DFT results

When an In atom (bonded to 6 O; 3.77 Å from the defect) at an O vacancy holding one H (charge -1; as H on metal; the missing O was bonded to 2 In and 1 Ga; nearest metals Ga at 1.9 Å, In at 2.2 Å, In at 2.5 Å, In at 3.5 Å and In at 3.7 Å) in a-InGaZnO (In:Ga:Zn = 3:1:1) is calculated with DFT (r2SCAN) (remark: not checked against measurements; a learned potential made the glass; it may ionize in a larger cell; metals trap two of the electrons, and in HSE06 such forms are almost never as stable as charge +1; without the cell's charged background, about 0.2 eV higher per unit of positive charge; with the core hole its sign may differ), the initial-state In 1s binding-energy shift (relative to its element's mean in the defect-free film) is 0.06 eV and the initial-state In 1s binding-energy shift (relative to the same atom without the defect) is -0.17 eV.
We ran DFT (r2SCAN) on an In atom (bonded to 5 O; 3.42 Å from the defect) at an O vacancy (charge +2; the missing O was bonded to 1 In, 1 Ga and 1 Zn; nearest metals Zn at 2.3 Å, In at 2.6 Å, Ga at 2.7 Å, Zn at 3.2 Å and In at 3.4 Å) in amorphous InGaZnO4 (remark: not checked against measurements; a learned potential made the glass; without the cell's charged background, about 0.2 eV higher per unit of positive charge; with the core hole its sign may differ) and found that its initial-state In 1s binding-energy shift (relative to its element's mean in the defect-free film) is 0.05 eV and its initial-state In 1s binding-energy shift (relative to the same atom without the defect) is 0.16 eV.
When an In atom (bonded to 5 O; 3.50 Å from the defect) at an O vacancy holding one H (charge +1; as H on metal; the missing O was bonded to 1 In and 2 Ga; nearest metals Ga at 2.1 Å, In at 2.3 Å, Ga at 2.7 Å, Ga at 3.3 Å and In at 3.5 Å) in amorphous In-Ga mixed oxide with a molar In-to-Ga ratio of 3:1 is calculated with DFT (r2SCAN) (remark: not checked against measurements; a learned potential made the glass; without the cell's charged background, about 0.2 eV higher per unit of positive charge; with the core hole its sign may differ), the initial-state In 1s binding-energy shift (relative to its element's mean in the defect-free film) is 0.01 eV and the initial-state In 1s binding-energy shift (relative to the same atom without the defect) is 0.03 eV.
We ran DFT (r2SCAN) on an In atom (bonded to 5 O; 3.31 Å from the defect) at an O vacancy (charge 0; the missing O was bonded to 1 In and 2 Ga; nearest metals Ga at 1.6 Å, Ga at 1.7 Å, In at 2.2 Å, In at 3.3 Å and Ga at 3.5 Å) in amorphous In-Ga mixed oxide with a molar In-to-Ga ratio of 1:2 (remark: not checked against measurements; a learned potential made the glass; with the core hole its sign may differ) and found that its initial-state In 1s binding-energy shift (relative to its element's mean in the defect-free film) is 0.14 eV and its initial-state In 1s binding-energy shift (relative to the same atom without the defect) is -0.14 eV.
When an In atom (bonded to 6 O; to 5 O without the defect; 2.55 Å from the defect) at interstitial H (charge -1; as a hydroxyl; nearest metals Zn at 2.3 Å, Zn at 2.4 Å, In at 2.5 Å, Zn at 2.8 Å and Zn at 3.1 Å) in a-InGaZnO (In:Ga:Zn = 1:1:2) is calculated with DFT (r2SCAN) (remark: not checked against measurements; a learned potential made the glass; metals trap two of the electrons, and in HSE06 such forms are almost never as stable as charge +1; without the cell's charged background, about 0.2 eV higher per unit of positive charge; with the core hole its sign may differ), the initial-state In 1s binding-energy shift (relative to its element's mean in the defect-free film) is -0.43 eV and the initial-state In 1s binding-energy shift (relative to the same atom without the defect) is -0.57 eV.
We ran DFT (r2SCAN) on an In atom (bonded to 5 O and 1 H; to 6 O without the defect; 2.25 Å from the defect) at an O vacancy holding one H (charge +1; as H on metal; the missing O was bonded to 3 In and 1 Ga; nearest metals In at 2.2 Å, In at 2.2 Å, In at 2.3 Å, Ga at 2.4 Å and In at 3.1 Å) in a-InGaZnO (In:Ga:Zn = 4:1:1) (remark: not checked against measurements; a learned potential made the glass; without the cell's charged background, about 0.2 eV higher per unit of positive charge; with the core hole its sign may differ) and found that its initial-state In 1s binding-energy shift (relative to its element's mean in the defect-free film) is 0.19 eV and its initial-state In 1s binding-energy shift (relative to the same atom without the defect) is 0.31 eV.
When an In atom (with a share of the trapped electrons; neighbours O at 2.12, 2.12, 2.14 and 2.20 Å; nearest metal In at 3.04 Å; 2.75 Å from the defect) at interstitial H (charge -1; as a hydroxyl; nearest metals In at 2.6 Å, In at 2.7 Å, In at 2.8 Å, In at 2.9 Å and In at 2.9 Å) in amorphous In2O3 (a-In2O3) is calculated with DFT (r2SCAN) (remark: not checked against measurements; a learned potential made the glass; it may ionize in a larger cell; metals trap two of the electrons, and in HSE06 such forms are almost never as stable as charge +1; includes a lasting rearrangement of the glass; without the cell's charged background, about 0.2 eV higher per unit of positive charge; with the core hole its sign may differ), the initial-state In 1s binding-energy shift (relative to its element's mean in the defect-free film) is 0.21 eV and the initial-state In 1s binding-energy shift (relative to the same atom without the defect) is 0.06 eV.
When an In atom (neighbours O at 2.05, 2.06, 2.09, 2.22 and 2.36 Å; nearest metal Zn at 3.21 Å) in amorphous In-Zn oxide (In:Zn = 1:1) (defect-free, quenched sample 4) is calculated with DFT (r2SCAN) (remark: not checked against measurements; a learned potential made the glass), the initial-state In 1s binding-energy shift (relative to its element's mean in the defect-free film) is 0.30 eV.
When an In atom (with a share of the trapped electrons; neighbours O at 2.13, 2.14 and 2.19 Å; nearest metal In at 3.00 Å; 2.39 Å from the defect) at interstitial H (charge -1; as a hydroxyl; nearest metals In at 2.4 Å, In at 2.5 Å, In at 2.6 Å, In at 2.7 Å and In at 2.9 Å) in a-InGaZnO (In:Ga:Zn = 10:1:1) is calculated with DFT (r2SCAN) (remark: not checked against measurements; a learned potential made the glass; the structure isn't a minimum in HSE06; it may ionize in a larger cell; metals trap two of the electrons, and in HSE06 such forms are almost never as stable as charge +1; includes a lasting rearrangement of the glass; without the cell's charged background, about 0.2 eV higher per unit of positive charge; with the core hole its sign may differ), the initial-state In 1s binding-energy shift (relative to its element's mean in the defect-free film) is 0.42 eV and the initial-state In 1s binding-energy shift (relative to the same atom without the defect) is 0.25 eV.
We ran DFT (r2SCAN) on an In atom (bonded to 6 O; 2.69 Å from the defect) at an O vacancy (charge 0; the missing O was bonded to 2 In and 1 Ga; nearest metals In at 1.6 Å, In at 1.8 Å, In at 2.7 Å, Ga at 2.8 Å and Ga at 3.4 Å) in a-InGaZnO (In:Ga:Zn = 2:1:1) (remark: not checked against measurements; a learned potential made the glass; with the core hole its sign may differ) and found that its initial-state In 1s binding-energy shift (relative to its element's mean in the defect-free film) is 0.27 eV and its initial-state In 1s binding-energy shift (relative to the same atom without the defect) is 0.06 eV.
We ran DFT (r2SCAN) on an In atom (neighbours O at 2.04, 2.10, 2.11 and 2.34 Å; H at 1.87 Å; nearest metal In at 3.36 Å; 1.87 Å from the defect) at interstitial H (charge -1; as H on metal; nearest metals In at 1.9 Å, In at 2.0 Å, In at 2.7 Å, In at 2.9 Å and In at 3.4 Å) in amorphous In-Zn mixed oxide with a molar In-to-Zn ratio of 5:1 (remark: not checked against measurements; a learned potential made the glass; usually not the lowest form at this charge; includes a lasting rearrangement of the glass; without the cell's charged background, about 0.2 eV higher per unit of positive charge; with the core hole its sign may differ) and found that its initial-state In 1s binding-energy shift (relative to its element's mean in the defect-free film) is -0.18 eV and its initial-state In 1s binding-energy shift (relative to the same atom without the defect) is -0.10 eV.
We ran DFT (r2SCAN) on an In atom (with a share of the trapped electrons; neighbours O at 2.06, 2.07, 2.17, 2.26 and 2.27 Å; nearest metal In at 3.02 Å; 4.7 Å from the defect) at an O vacancy holding one H (charge -1; as H on metal; the missing O was bonded to 2 In, 1 Ga and 1 Zn; nearest metals Zn at 1.9 Å, Ga at 2.0 Å, In at 2.1 Å, In at 2.4 Å and Ga at 3.4 Å) in a-InGaZnO (In:Ga:Zn = 3:1:2) (remark: not checked against measurements; a learned potential made the glass; it may ionize in a larger cell; metals trap two of the electrons, and in HSE06 such forms are almost never as stable as charge +1; without the cell's charged background, about 0.2 eV higher per unit of positive charge; with the core hole its sign may differ) and found that its initial-state In 1s binding-energy shift (relative to its element's mean in the defect-free film) is 0.23 eV and its initial-state In 1s binding-energy shift (relative to the same atom without the defect) is 0.54 eV.
When an In atom (bonded to 4 O; to 5 O without the defect; 2.09 Å from the defect) at an O vacancy holding one H (charge +1; as H on metal; the missing O was bonded to 3 In and 1 Zn; nearest metals Zn at 2.0 Å, In at 2.1 Å, In at 2.2 Å, In at 2.7 Å and Zn at 2.8 Å) in amorphous In-Zn mixed oxide with a molar In-to-Zn ratio of 1:3 is calculated with DFT (r2SCAN) (remark: not checked against measurements; a learned potential made the glass; without the cell's charged background, about 0.2 eV higher per unit of positive charge; with the core hole its sign may differ), the initial-state In 1s binding-energy shift (relative to its element's mean in the defect-free film) is 0.46 eV and the initial-state In 1s binding-energy shift (relative to the same atom without the defect) is 0.28 eV.
When an In atom (with a share of the trapped electrons; neighbours O at 2.08, 2.16 and 2.19 Å; H at 2.24 Å; nearest metal Zn at 2.56 Å; 1.97 Å from the defect) at an O vacancy holding one H (charge -1; as H on metal; the missing O was bonded to 2 In and 2 Zn; nearest metals Zn at 1.8 Å, In at 2.0 Å, Zn at 2.3 Å, In at 2.7 Å and In at 3.7 Å) in a-InGaZnO (In:Ga:Zn = 5:1:6) is calculated with DFT (r2SCAN) (remark: not checked against measurements; a learned potential made the glass; it may ionize in a larger cell; metals trap two of the electrons, and in HSE06 such forms are almost never as stable as charge +1; without the cell's charged background, about 0.2 eV higher per unit of positive charge; with the core hole its sign may differ), the initial-state In 1s binding-energy shift (relative to its element's mean in the defect-free film) is -0.01 eV and the initial-state In 1s binding-energy shift (relative to the same atom without the defect) is -0.31 eV.
We ran DFT (r2SCAN) on an In atom (bonded to 5 O; 3.11 Å from the defect) at an O vacancy (charge 0; the missing O was bonded to 3 In and 1 Zn; nearest metals In at 1.2 Å, Zn at 2.1 Å, In at 2.3 Å, In at 3.1 Å and In at 3.2 Å) in amorphous In-Zn mixed oxide with a molar In-to-Zn ratio of 1:2 (remark: not checked against measurements; a learned potential made the glass; the structure isn't a minimum in HSE06; with the core hole its sign may differ) and found that its initial-state In 1s binding-energy shift (relative to its element's mean in the defect-free film) is 0.10 eV and its initial-state In 1s binding-energy shift (relative to the same atom without the defect) is 0.10 eV.
When an In atom (neighbours O at 2.01, 2.10, 2.11 and 2.15 Å; nearest metal In at 3.33 Å; 2.13 Å from the defect) at an O vacancy (charge +2; the missing O was bonded to 3 In; nearest metals In at 2.1 Å, In at 2.6 Å, In at 3.4 Å, In at 3.5 Å and In at 3.5 Å) in amorphous In-Zn mixed oxide with a molar In-to-Zn ratio of 2:1 is calculated with DFT (r2SCAN) (remark: not checked against measurements; a learned potential made the glass; without the cell's charged background, about 0.2 eV higher per unit of positive charge; with the core hole its sign may differ), the initial-state In 1s binding-energy shift (relative to its element's mean in the defect-free film) is 0.53 eV and the initial-state In 1s binding-energy shift (relative to the same atom without the defect) is 0.65 eV.